Simulation summary

Compound, Case, Method, Remark, Length of the breaking Mo-C bond in the transition state [Å], Magnitude of the TS imaginary frequency with the slab atoms held fixed [1/cm], "q_ads(TS), net Bader charge [e]", Zero-point energy correction to the forward activation energy [eV]
reaction MoH2Cp2* → MoH2(Cp)* + (Cp)* on Si-terminated tetragonal MoSi2(112) precovered with 6.1 Cl per nm², slab cell with a surface area of 1.65 nm², rev-vdW-DF2, "the surface itself rearranges; the layer rearranges into a higher form than its reference, and a lower one may exist; the search may have missed a lower arrangement of the layer; may include a further rebuilding of the surface; DFT didn't follow the whole path", 2.98, 173, -0.42, -0.09